Calculated properties

[OFR2] AlAuNiZr, (10-10) thin film, ca. 11 Å thick, outermost gold exchanged for palladium: average DOS within approximately ±0.2 eV of the Fermi level = 0.702 states/eV per atom
[r²SCAN+rVV10] NiSnSb in R-3m: average DOS within approximately ±0.2 eV of the Fermi level = 0.482 states/eV per atom
[HISS] Al2Au3 in #166, (10-11) surface, film 10.5 angstroms in thickness: average DOS within approximately ±0.2 eV of the Fermi level = 0.270 states/eV per atom
[PBEsol] Rh5Cr in #65, (010) surface, film 11.2 angstroms in thickness: average DOS within approximately ±0.2 eV of the Fermi level = 1.190 states/eV per atom, spin polarization near the Fermi level = 17.12 %, maximum atom-resolved spin moment = 1.087 Bohr magnetons
[HISS] Al4Ni2ScCa in #38: average DOS within approximately ±0.2 eV of the Fermi level = 0.369 states/eV per atom
[r2SCAN] Ni9Pt2Mn in #164, (0001) surface, film 6.2 angstroms in thickness: average DOS within approximately ±0.2 eV of the Fermi level = 0.754 states/eV per atom, maximum atom-resolved spin moment = 3.750 Bohr magnetons
[LDA] AlPt3Mg2 in #65, (010) surface, film 6.2 angstroms in thickness (remark: doubtful): average DOS within approximately ±0.2 eV of the Fermi level = 0.328 states/eV per atom
[HSE06] Sc6GeTe5 in #12, (010) surface, film 18.3 angstroms in thickness: average DOS within approximately ±0.2 eV of the Fermi level = 0.489 states/eV per atom